Computed values

[LDA] NaAg3ZrSe4 [P-43m]: calculated lowest direct bandgap = 1.402 eV
[PBEsol] CaAgRhH6 [F-43m], -1.5% axial strain in the [001] direction: calculated lowest direct bandgap = 3.034 eV
[TASK] ordered Ge0.125Si0.875 [Pmm2]: calculated lowest direct bandgap = 1.168 eV
[r2SCAN+D3(BJ)] La4Sb2S3 [P-3m1]: calculated lowest direct bandgap = 1.033 eV
[r2SCAN] Ga3AlP2As2 [P3m1], +2.4% axial strain in the [1-100] direction: calculated lowest direct bandgap = 1.196 eV
[HISS+SOC] ordered Sr0.5Ca0.5I2 [P2/m], -1% isotropic strain within the (100) plane: calculated lowest direct bandgap = 4.794 eV
[HSE06] ordered ZnS0.25Te0.75 [P3m1]: calculated lowest direct bandgap = 1.396 eV
[HSE06+D3(BJ)] Mo3S3Se2Te [Cm], -1.5% isotropic strain within the (001) plane: calculated lowest direct bandgap = 1.731 eV, E_strain = 7.014 meV atom⁻¹, mean in-plane stress (negative in compression) = -4.177 GPa
[HSE12s] Mg2Zn2S3Se [P3m1]: calculated lowest direct bandgap = 3.086 eV
[HSE06] CuAu-I ordered InGaAs2 [P-4m2], +3% uniaxial strain along [001]: calculated lowest direct bandgap = 0.514 eV, E_strain = 5.010 meV atom⁻¹, uniaxial tensile stress (negative in compression) = 2.171 GPa [observed: Ga0.5In0.5As (alloy, F-43m): band gap 0.72 eV (polycrystal, 300 K, direct, n = 5e16 to 2.5e18 cm-3, photoconductivity)]
[HSE06+D3] ordered GaTe0.5S0.5 [P63mc], +1.6% isotropic strain within the (0001) plane: calculated lowest direct bandgap = 1.449 eV, E_strain = 4.910 meV atom⁻¹, mean in-plane stress (negative in compression) = 1.602 GPa
[evGW0@r2SCAN] NaLiTeO4 [I-4]: calculated lowest direct bandgap = 7.073 eV
[evGW@r2SCAN] TlInSeCl6 [I-4], -1.6% axial strain in the [001] direction: calculated lowest direct bandgap = 4.622 eV
[DD-RSH-CAM] LaTaO4 [I41/amd]: calculated lowest direct bandgap = 7.771 eV
[LDA] SnSi4C5 [Imm2]: calculated lowest direct bandgap = 0.993 eV
[HISS] MgCd4Hg3Te8 [P3m1]: calculated lowest direct bandgap = 1.056 eV